Calculated properties

According to r²SCAN ΔSCF, Sn on In's site next to interstitial O in InGaZnO4 (P2/m) (Ga and Zn ordered in rows, charge +1, on the In site with 6 O at 2.15 to 2.21 Å and the O site with 1 Ga at 1.94 Å and 3 In at 2.21 to 2.23 Å, atom: Sn with 6 O at 2.05 to 2.13 Å, part of the defect) (remark: such values missed their lab check, which had only other elements) has a Sn 3d binding energy minus that of tin substituting for gallium in charge state +1 of -0.27 eV, an initial-state contribution to the Sn 3d core-level shift relative to substitutional Sn on the Ga site in charge state +1 of -0.23 eV and a final-state contribution to the Sn 3d core-level shift relative to Sn on the Ga site in charge state +1 of -0.04 eV.